{"compound": "PtPd5GeSi2", "space_group": "Amm2, no. 38", "method": "HSE06", "remark": "doubtful: it includes the strain energy of another functional's geometry", "formation energy [eV/atom]": -0.81}
{"compound": "SrCu3", "space_group": "P63/mmc", "method": "r²SCAN", "formation energy [eV/atom]": -0.07}
{"compound": "NbCrTe5", "space_group": "P21/m, no. 11", "method": "LDA", "remark": "doubtful: it includes the strain energy of another functional's geometry", "formation energy [eV/atom]": -0.23}
{"compound": "Hg2InSe", "space_group": "C2/m, no. 12", "method": "PET-MAD-S 1.6+D3(BJ) (machine-learned potential)", "formation energy [eV/atom]": -0.27}
{"compound": "ScPtZn", "space_group": "P-62m", "method": "PET-OMAD-S (machine-learned potential)", "formation energy [eV/atom]": -0.91}
{"compound": "YZrTiNi9", "space_group": "R3m, no. 160", "method": "N12", "formation energy [eV/atom]": -0.39}
{"compound": "RaPo", "space_group": "Fm-3m", "method": "HSE06", "formation energy [eV/atom]": -1.71}
{"compound": "Y3AlInN5", "space_group": "Imm2, no. 44", "method": "r²SCAN", "formation energy [eV/atom]": -1.26}
{"compound": "V2Mn3Al", "space_group": "P4/mmm, no. 123", "method": "PBEsol", "formation energy [eV/atom]": -0.30}
{"compound": "Ta2RuFe3", "space_group": "P63/mmc, no. 194", "method": "HSE06", "remark": "doubtful: it includes the strain energy of another functional's geometry", "formation energy [eV/atom]": -0.08}
{"compound": "YTaAl", "space_group": "P4/nmm, no. 129", "method": "r²SCAN", "formation energy [eV/atom]": -0.25}
{"compound": "Zr2Te3Se", "space_group": "Cm", "method": "r²SCAN", "formation energy [eV/atom]": -1.08}
{"compound": "Ag6P2Te7S", "space_group": "Pm, no. 6", "method": "PBEsol", "formation energy [eV/atom]": 0.06}
{"compound": "SrAlGaS4", "space_group": "I222, no. 23", "method": "PBEsol", "formation energy [eV/atom]": -1.32}
{"compound": "NaAlSe2", "space_group": "I-42d, no. 122", "method": "LDA", "formation energy [eV/atom]": -1.08}
{"compound": "Y2Ni2Cu3", "space_group": "C2/m, no. 12", "method": "r2SCAN+rVV10", "formation energy [eV/atom]": -0.23}
{"compound": "YSc2Al", "space_group": "P4mm, no. 99", "method": "LDA", "remark": "doubtful: it includes the strain energy of another functional's geometry", "formation energy [eV/atom]": -0.17}
{"compound": "NaCuF3 (sodium copper trifluoride)", "space_group": "Pnma, no. 62", "method": "r²SCAN", "formation energy [eV/atom]": -2.31}
{"compound": "Ti6CrMn2Ir3", "space_group": "Cmmm", "method": "PET-OMat-S (machine-learned potential)", "formation energy [eV/atom]": -0.67}
{"compound": "Hf2CrIn", "space_group": "P4/mmm", "method": "r²SCAN", "formation energy [eV/atom]": -0.06}
{"compound": "Ti4TlIn3Sn4", "space_group": "Cm, no. 8", "method": "PET-OMat-S (machine-learned potential)", "formation energy [eV/atom]": -0.09}
{"compound": "Ag5Se4", "space_group": "I4/m", "method": "PBEsol", "formation energy [eV/atom]": 0.04}
{"compound": "Au2Ag3", "space_group": "Fdd2", "method": "LDA", "remark": "doubtful: it includes the strain energy of another functional's geometry", "formation energy [eV/atom]": 0.02}
{"compound": "Ba4GaGe7", "space_group": "P-6m2, no. 187", "method": "MACE-MPA-0 (machine-learned potential)", "formation energy [eV/atom]": -0.50}
{"compound": "La3PAs2", "space_group": "Immm, no. 71", "method": "LDA", "remark": "doubtful: it includes the strain energy of another functional's geometry", "formation energy [eV/atom]": -1.52}
{"compound": "HgPbSn4TeSSe4", "space_group": "Cmmm, no. 65", "method": "r²SCAN", "formation energy [eV/atom]": -0.36}
{"compound": "Ag2HPS4", "space_group": "P1, no. 1", "method": "PBEsol", "formation energy [eV/atom]": -0.19}
{"compound": "BaInAs", "space_group": "Pnma", "method": "rMS-RPBEl", "remark": "doubtful: it includes the strain energy of another functional's geometry", "formation energy [eV/atom]": -0.85}
{"compound": "ZrVTe4", "space_group": "P2/m, no. 10", "system": "free-standing 2D crystal, 1L", "method": "r2SCAN+D3(BJ)", "formation energy [eV/atom]": -0.61}
{"compound": "SrCuIn3", "space_group": "I4mm", "method": "MACE-MPA-0 (machine-learned potential)", "formation energy [eV/atom]": -0.30}
{"compound": "NbB2 (niobium diboride)", "space_group": "P63/mmc, no. 194", "method": "MS2", "remark": "doubtful: it includes the strain energy of another functional's geometry", "formation energy [eV/atom]": -0.64, "lab value": "NbB2 (P6/mmm): formation enthalpy = -251 kJ/mol (298 K)"}
{"compound": "PbSi2Ge2O9", "space_group": "Ama2", "method": "MACE-MPA-0 (machine-learned potential)", "formation energy [eV/atom]": -2.18}